First-principles data

crystal & space group & functional & remark & result & lab value \\
\hline
TaMnAl (1 0 1) surface & Cmcm & DFT (r2SCAN) & - & workfunction 4.17 eV & - \\
GeW$_{2}$O$_{7}$ & C2 & r2SCAN+U+rVV10 & the magnetic order is undecided & maximum on-site magnetic moment 0.38 μ_B; μ$_{0M}$ 0.19 T & - \\
Y$_{2}$CoVN$_{4}$ & C2 & DFT (r2SCAN) & - & magnetic moment per atom 0.00 μ_B/atom & - \\
Mn$_{2}$Co$_{2}$Si & R$\bar{3}$m & DFT (r2SCAN) & - & maximum on-site magnetic moment 3.12 μ_B; μ$_{0M}$ 0.00 T; absolute spin polarisation at the Fermi level 0.00 %; FM stabilisation energy against the most favourable competing order -49 meV per magnetic atom & - \\
TiGeMoS4 & P3 & r2SCAN+rVV10 & - & mass density 4.37 g/cc; signed distance to the hull of all other phases (positive above) 97 meV atom⁻¹; E$_{coh}$ 4.87 eV/atom; N(E$_{F}$) 0.24 per eV per atom & - \\
SrYO$_{2}$ & P2$_{1}$/m & DFT (r2SCAN) & - & mass density 4.71 g/cc; signed distance to the hull of all other phases (positive above) 144 meV atom⁻¹; E$_{coh}$ 5.93 eV/atom; N(E$_{F}$) 0.14 per eV per atom & - \\
FeWBr$_{3}$Cl$_{3}$ (0 0 1) surface & Pmma & r2SCAN+U+rVV10 & perhaps lowered by a distortion & surface energy 0.12 J/m² & - \\
Ba$_{3}$Fe$_{4}$Zn$_{2}$As$_{4}$P$_{2}$ & I4/mmm & DFT (r2SCAN) & - & magnetic moment per atom 0.00 μ_B/atom & - \\
KSiNH$_{4}$F$_{14}$ & P1 & GW (G0W0@r2SCAN) & - & theoretical E$_{g}$ 10.83 eV & - \\
CaAg$_{4}$O$_{3}$ & P6$_{3}$/mmc & DFT (r2SCAN) & - & mass density 7.55 g/cc; signed distance to the hull of all other phases (positive above) 108 meV atom⁻¹; E$_{coh}$ 3.59 eV/atom; N(E$_{F}$) 0.27 per eV per atom & - \\
MnHfN$_{2}$ & P6$_{3}$mc & hybrid DFT (HSE06) & - & theoretical min. direct gap 2.52 eV & - \\
cubic Y$_{2}$O$_{3}$ & Ia$\bar{3}$ & DFT (r2SCAN) & - & mass density 5.02 g/cc; signed distance to the hull of all other phases (positive above) -552 meV atom⁻¹; E$_{coh}$ 7.22 eV/atom & density = 5.01 g/cm³ (cubic, Mn2O3 type, X-ray cell dimensions), cohesive energy = 6.92 eV per atom \\
VO & Pmmn & HSEsol & - & maximum on-site magnetic moment 2.09 μ_B; μ$_{0M}$ 0.00 T; FM stabilisation energy against the most favourable competing order -420 meV per magnetic atom & - \\
WGa & C2/m & DFT (r2SCAN) & - & magnetic moment per atom 0.00 μ_B/atom & - \\
Cu$_{5}$FeGa$_{6}$O$_{13}$ & P$\bar{6}$m2 & r2SCAN+U & - & average volume per atom 11.0 Å³/atom & - \\
CoTa$_{2}$O$_{7}$ & P2$_{1}$/m & r2SCAN+U+rVV10 & - & theoretical min. direct gap 1.53 eV & - \\